G0W0@ωB97X-D3(BJ)//ωB97X-D3(BJ) gives gaseous NbF5(CO) (name: carbonylpentafluoroniobium) (remark: not checked against measurements) an EB of occupied level 13 (numbered from the HOMO, degenerate levels grouped) of 37.3 eV.
r²SCAN with HSE06 band edges predicts that Cl on Sb's site in Al8SbAs7 (F-43m) (an ordered alloy) (remark: a further charge may be stable) has a highest stable charge q of 2 e and a lowest thermodynamically stable charge state of 0.00 e.
HSE06-D3//r²SCAN+rVV10 gives NF3 adsorbed on fluorinated bixbyite In2O3(111) with 3.4 bridging F per nm² (non-dissociative adsorption, θ = 0.56 nm⁻²) (remark: not checked against measurements; at best metastable, as a reacted form is lower in r2SCAN+rVV10) an adsorption energy, negative when adsorption is favourable of -0.30 eV.
RPBE//r²SCAN+rVV10 predicts that the reaction N-ZrCl3* + NH3 + NH3 → N-ZrCl2(NH2)* + NH3·HCl (co-reactant's ligand exchange; following N-H* + ZrCl4 → N-ZrCl3* + HCl; the grafted Zr is bonded to one N and three NH2 of the surface) on β-Si3N4(0001) with 6.0 NH2 and 6.0 NH per nm² (1.50 nm² cell) (remark: r2SCAN+rVV10 missed its lab check on barriers) has a ΔE‡ (from the adsorbed state) of 0.81 eV, a relative energy of the transition state (zero = separated reactants) of 0.42 eV and a ΔE‡_rev (referenced to an intermediate) of 0.46 eV.
HSE06 ΔSCF on r²SCAN geometries predicts that a Ga atom (neighbours O at 1.83, 1.84 and 1.85 Å; H at 1.68 Å; nearest metal In at 2.89 Å; 1.68 Å from the defect) at an O vacancy holding two H (charge +2; as one H on metal and a hydroxyl; the missing O was bonded to 2 In and 1 Ga; nearest metals Ga at 1.8 Å, In at 2.0 Å, In at 2.3 Å, In at 3.2 Å and In at 3.5 Å) in amorphous 10:1:1 indium-gallium-zinc oxide (remark: not checked against measurements; a learned potential made the glass; without the cell's charged background, about 0.2 eV higher per unit of positive charge) has a ΔEB(Ga 2p) with respect to the pristine-film Ga average of 0.57 eV.
r²SCAN+rVV10 gives an unsupported 10-cation-layer (101) slab cleaved from ferroelectric o-HfO2 (Pca21) (polar c axis, bare surfaces) (remark: not checked against measurements; it may have no barrier to the lower form; only metastable) an interlayer spacing between cation layers 1 and 2 (numbered from the positively polarized surface) of 1.359 angstrom and an interlayer spacing between cation layers 2 and 3 (numbered from the positively polarized surface) of 2.025 angstrom.
r²SCAN with half a core hole predicts that an O atom (of a hydroxyl; neighbours Zn at 1.94 Å (which has 4 O), In at 2.07 Å (6 O); H at 1.001 Å; 1.0 Å from the defect) at interstitial H (charge +1; as a hydroxyl; nearest metals Zn at 2.4 Å, Zn at 2.5 Å, In at 2.6 Å, In at 2.9 Å and Zn at 2.9 Å) in amorphous In-Zn-O with In:Zn = 1:3 (remark: such values missed their lab check; a learned potential made the glass; includes a lasting rearrangement of the glass) has an O K-edge absorption onset shift relative to the same atom without the defect of 2.07 eV and a shift in the center of gravity of the O K-edge absorption relative to the same atom without the defect of 1.51 eV.
r²SCAN predicts that an O atom (bonded to 3 In and 1 Ga at 1.87 to 2.43 Å) in amorphous In-Ga-O with In:Ga = 2:1 (defect-free, melt-quenched sample 8) (remark: such values missed their lab check; a learned potential made the glass) has a nuclear quadrupole coupling constant C_Q of ¹⁷O of -2.99 MHz and a quadrupolar asymmetry parameter ηQ of 0.36.
HSE06 ΔSCF on r²SCAN geometries predicts that an O atom (neighbours In at 2.01 Å (which has 5 O), In at 2.05 Å (6 O), In at 2.24 Å (5 O); 3.49 Å from the defect) at an O vacancy holding one H (charge -1; as H on metal; the missing O was bonded to 3 In; nearest metals In at 2.0 Å, In at 2.1 Å, In at 2.3 Å, In at 3.1 Å and In at 3.3 Å) in amorphous 4:1:1 indium-gallium-zinc oxide (remark: not checked against measurements; a learned potential made the glass; metals trap two of the electrons, and in HSE06 such forms are almost never as stable as charge +1; includes a lasting rearrangement of the glass; without the cell's charged background, about 0.2 eV higher per unit of positive charge) has a ΔEB(O 1s) with respect to the pristine-film O average of -0.99 eV.
r²SCAN+rVV10 predicts that a single Co adatom on Ta(100) (remark: this method missed its lab check on metal adatoms) has an adatom binding energy relative to the free atom (negative = bound) of -5.033 eV.
PBEsol predicts that diffusion of the pair of substitutional Sn and a vacancy on Si sites along the (211) twin boundary in C11b WSi2 (remark: not checked against measurements) has a migration energy along [1-20] of 2.42 eV, a migration energy along [21-5] of 2.42 eV and a migration barrier along the easiest direction, referenced to bulk of 1.47 eV.
HSE06-D3(BJ)//r²SCAN+rVV10 predicts that the reaction Zn(C2H5)2(g) → ZnC2H5* + C2H5* (dissociative adsorption; ZnC2H5 goes to the P atom and C2H5 to the In atom) at two bonded surface atoms (bare In and bare P) on InP(110) (clean surface) (A_cell = 1.47 nm²) (remark: r2SCAN+rVV10 missed its lab check on barriers; a lower path may exist) has an intrinsic activation energy (adsorbed state to transition state) of 0.31 eV, a transition state energy ETS referenced to the non-interacting reactants of -0.85 eV, a barrier ΔE‡ to the back reaction of 0.82 eV and an overall energy barrier (largest rise from any state to a subsequent one) of 0.31 eV.
ωB97X-D3(BJ) gives the gas-phase oxidative addition NbHCp2 + HI → NbH2Cp2I a q(Nb) (Hirshfeld, reactant 1) of 0.39 e, a reacting I-H bond distance in reactant 2 of 1.61 angstrom, a Mayer's bond order for the reacting iodine-hydrogen bond in the second-listed reactant of 0.99 and an I Hirshfeld charge (reactant 2) of -0.06 e.
r²SCAN+rVV10 gives the band of the bend of OH bonded to three Al (mixed with the antisymmetric Al-O stretch of OH bonded to three Al; the lower in wavenumber of 2 such; 7 modes per cell) on chlorinated α-Al2O3(0001), with 5.1 terminal Cl and 5.1 bridging OH per nm² (1.4 nm² per periodic cell) (remark: not checked against measurements; less sure, as it couples to atoms that were held) an IR intensity per cell with the field normal to the surface of 190 km/mol.
r²SCAN gives a Si dangling bond (backed by two C and one O) near the interface of SiO2 on 3C-SiC(001) (0.8 Å into the 3C-SiC from interface 1, total charge +1, reaction: Si-H + H on an anion → bare Si + H2) (remark: one path at one site in one model; a higher saddle may be missing; the same calculation in HSE06 missed its lab check) an Ea (forward) of 1.14 eV and an energy of the transition state relative to the final state of 1.08 eV.
PW6B95-D3(BJ)//ωB97X-D3(BJ) predicts that the reactant complex of the gas-phase addition Mo((CH3)3CN)2Cl2 + H2O → Mo((CH3)3CNH)((CH3)3CN)(OH)Cl2 (singlet spin state) (remark: not checked against measurements) has an enthalpy relative to the separated reactants at 298 K of -38.1 kJ/mol.
r²SCAN gives the O atom (of those within 4 Å) whose 1s level changes most at an O vacancy holding one H (charge +1) in amorphous 2:1:2 indium-gallium-zinc oxide (remark: such values missed their lab check; a learned potential made the glass; some sites include a lasting rearrangement of the glass) an average absolute ¹⁷O quadrupole coupling constant C_Q for 21 sites of 3.41 MHz, a lowest absolute value of C_Q(¹⁷O) across 21 sites of 1.54 MHz, a maximum magnitude of the ¹⁷O quadrupolar coupling constant C_Q over 21 sites of 5.92 MHz and a 1σ width of the distribution of oxygen-17 quadrupolar coupling (C_Q) magnitudes over 21 sites of 1.25 MHz.
RPBE//rev-vdW-DF2 predicts that CH3CH2I* → C2H5* + I* on Ru(0001) precovered with 9.8 CO/nm² (slab cell with a surface area of 1.02 nm²) (remark: any barrier to entering the layer is left out) has an ETS relative to the gas-phase reactant of 1.31 eV.
harmonic transition-state theory on RPBE//rev-vdW-DF2 predicts that the dissociation of Ir(cyclo[C(CH2CH2)CHCHCHCH])(COD)* into Ir(COD)* and cyclo[C(CH2CH2)CHCHCHCH]* on the Ir(100) surface (cod: 1,5-cyclooctadiene) (remark: an adsorbate's ring lies on the surface, and has nearly left its metal; close to its periodic image, so may depend on the cell's size; the barrier may be far too high, as the path may not begin at the reactant's lowest pose; no saddle, as the path falls straight to the products) has a log10 of the rate constant of the forward reaction in s⁻¹ at 200 °C of 10.6, a log10 of the rate constant of the forward reaction in s⁻¹ at 300 °C of 10.9 and a log10 of the rate constant of the forward reaction in s⁻¹ at 400 °C of 11.2.
r²SCAN on HSE06 geometries predicts that a Re-on-Si substitution in zinc-blende Si0.5Ge0.5 (F-43m) (an ordered alloy, charge 0, spin 1/2, about D2d symmetry, nucleus: Si with 4 Ge at 2.40 Å, 7.85 Å from the atom with the most spin, mean of 4 alike) has a spin-up minus spin-down electron count in the atom's Voronoi cell of -0.002 electrons.
r²SCAN gives an O atom (bonded to 3 Ga; 3.11 Å from the defect) at interstitial H (charge +1; as a hydroxyl; nearest metals Ga at 2.4 Å, Ga at 2.5 Å, Ga at 2.9 Å, Ga at 3.0 Å and Ga at 3.0 Å) in amorphous Ga-Zn oxide (Ga:Zn = 5:1) (remark: not checked against measurements; a learned potential made the glass; without the cell's charged background, about 0.2 eV higher per unit of positive charge; with the core hole its sign may differ) an initial-state O 1s binding energy relative to the average for oxygen in the defect-free film of -0.63 eV and an initial-state ΔBE(O 1s) vs. the same atom without the defect of -0.27 eV.
HSE06 ΔSCF on r²SCAN+rVV10 geometries gives a C atom (in C2H6N; bonded to 3 H and N; one of 2 alike) of reacted Ta(NMe2)5 (split into C8H24N4Ta (on Al and N) and C2H6N (on Al)) on bare AlN(10-10) (coverage 0.59 per nm²) (remark: its lab check passed, but had no case like this; other products may be lower) a C 1s binding energy (referenced to the vacuum level of the adsorbate-free surface, calibrated to one measured line) of 290.10 eV.
CCSD(T)//ωB97X-D3(BJ) predicts that gaseous Mg(SiMe3)Cl (name: chloro(trimethylsilyl)magnesium) (remark: not checked against measurements) has a vertical ionisation energy (VIE) of 8.62 eV, an IP_ad of 7.95 eV, an EA_ad of 0.65 eV and an anion vertical detachment energy of 1.27 eV.
HSE06 gives a vacancy–Cl defect pair (V_{O}–Cl_{O}) in monoclinic zirconium dioxide (charge +2, spin 1/2, on the O site with 3 Zr at a mean 2.09 Å and the O site with 3 Zr at a mean 2.09 Å, about C1 symmetry, nucleus: Zr with 6 O at 2.03 to 2.29 Å and 1 Cl at 2.55 Å, 6.07 Å from the atom with the most spin) (remark: hardly checked against measurements for such a metal; much of the isotropic part may be the PAW potential's error; the isotropic part is numerically unsure by about 3 MHz; the orbital term is left out, and may be large; the isotropic part lacks core polarization) a ⁹¹Zr principal hyperfine coupling constant of smallest magnitude of -10.2 MHz, an intermediate-magnitude principal value of the ⁹¹Zr hyperfine tensor of -10.4 MHz and a ⁹¹Zr principal hyperfine coupling constant of largest magnitude of -15.0 MHz.
r²SCAN+rVV10 predicts that an isolated Y adatom on W(110) has a shortest distance to an W atom at the most stable adsorption site of 2.86 angstrom, a zad − z_top(clean) at the lowest-energy site of 2.35 angstrom, a q_Bader at the most stable adsorption site of 1.30 e and an adatom spin moment magnitude (Hirshfeld) at the preferred adsorption site of 0.00 μB.
HSE06 gives a F–Al defect pair (F_{O}–Al_{Hf}) in ordered Hf0.5Zr0.5O2 (Pc) (polar orthorhombic phase, Hf and Zr in alternate (001) planes, charge +1, spin 1/2, on the O site with 2 Hf and 1 Zr at a mean 2.11 Å, about C1 symmetry, nucleus: O with 2 Hf at 2.01 to 2.20 Å and 1 Zr at 2.16 Å, 2.72 Å from the atom with the most spin) (remark: a lower, rearranged state exists) an isotropic hyperfine interaction with the oxygen-17 nucleus of -5.52 MHz, a ¹⁷O dipolar hyperfine coupling T (A∥ = a_iso + 2T) of -5.75 MHz, an e²qQ/h for ¹⁷O of 1.72 MHz, an electric field gradient asymmetry parameter of 0.50, a spin-up minus spin-down electron count in the atom's Voronoi cell of 0.030 electrons and an integrated s spin density inside the atomic PAW sphere of 0.001 electrons.
HSE06//r²SCAN+rVV10 gives initially bare Cu2O(111), after adsorbing 7.3 HCl per nm² (1.24 nm² cell) (remark: a rebuilt layer, which a real surface needn't reach) an E_VBM − E_vac for the upper half of the slab of -6.19 eV and an E_LUMO − E_vac for the upper half of the slab of -3.62 eV.
r²SCAN+rVV10 on rev-vdW-DF2 geometries predicts that an ordered monolayer of the phosphonic acid C12H11O3P (R-PO(OH)2 → RPO3H* + ½ H2, R = biphenyl-4-yl) on bare Co(0001) (4.76 molecules per nm², 2 per cell) (remark: this kind of calculation missed its lab check; such changes were mostly too negative) has a work function shift ΔΦ on coating of -2.65 eV.
PBEsol on r²SCAN+rVV10 geometries predicts that an unsupported 6-cation-layer (100) slab cleaved from ferroelectric o-Hf0.5Zr0.5O2 (Pca21) (c as polar axis, alternating Hf and Zr planes, 1×2 cell, no passivation, 1 Ca for Hf with 1 O vacancy per cell of 51 Å², dopants in the top cation layer at the face lower in vacuum level before doping) (remark: the same calculation in r2SCAN+rVV10 missed its lab check; the doped film is only metastable with the dopants in the middle; includes a rearrangement of a face with the dopants in the middle) has a Ca segregation energy relative to the film centre, negative when favourable of -1.316 eV per Ca.
r²SCAN gives an O atom (bonded to 3 In and 1 Ga; 3.07 Å from the defect) at an O vacancy (charge 0; the missing O was bonded to 1 In, 1 Ga and 1 Zn; nearest metals In at 1.8 Å, Ga at 2.5 Å, Zn at 2.6 Å, Zn at 2.7 Å and In at 3.3 Å) in amorphous 3:2:1 indium-gallium-zinc oxide (remark: such values missed their lab check; a learned potential made the glass; it may ionize in a larger cell) a nuclear quadrupole coupling constant C_Q of ¹⁷O of 2.49 MHz and a quadrupolar asymmetry parameter ηQ of 0.84.
RPBE on r²SCAN geometries gives a Zn-on-Ni substitution in dinickel silicide (Pnma) (lowest-energy inequivalent site) (remark: not checked against measurements) a solution energy of Zn relative to bulk Zn and bulk Ni of 1.25 eV.
r²SCAN ΔSCF on HSE06 geometries gives an N atom (bonded to 3 Si at 1.72 to 1.94 Å; 2.5 Å from the defect's centre; 0.8 Å into the amorphous Si3N4 from the interface) at interstitial H (charge -1; 1.0 Å into the Si from the interface) in a stack of Si3N4 on (001) silicon (remark: atoms' shifts narrowly missed their lab check; one small model of the interface) a XPS binding-energy shift of N 1s from the same atom's defect-free value of 0.80 eV.